DFT results

When the (100) face of ScGeSe (space group No. 129) (11.0 Å thick film) is calculated with N12 (remark: doubtful), the density of states within about 0.2 eV of the Fermi level is 0.322 states/eV per atom.
When the (11-20) surface of MoSiC2 (space group R3m) (7.7 Å film) is calculated with PBEsol, the density of states within about 0.2 eV of the Fermi level is 0.461 states/eV per atom.
We ran HSE06 on the (100) face of CoYSi (space group No. 129) (7.8 Å thick film) and found that its density of states within about 0.2 eV of the Fermi level is 0.312 states/eV per atom.
When the (100) face of CoZrSi (space group No. 129) (5.6 Å thick film) is calculated with v2-sregTM, the density of states within about 0.2 eV of the Fermi level is 0.856 states/eV per atom.